DFT results

According to DFT-PBEsol, Sm16AsS15 (Im-3m) has an energy to promote an f electron to empty band states (Hubbard-I limit) of 6.2 eV.
At the DFT-PBEsol level, Cs2KEuF6 (Fm-3m) shows an energy to promote an f electron to empty band states (Hubbard-I limit) of 9.2 eV.
At the DFT-PBEsol level, monoclinic Cs2ErInBr6 (P21/c, monoclinic) shows an energy to promote an f electron to empty band states (Hubbard-I limit) of 7.1 eV.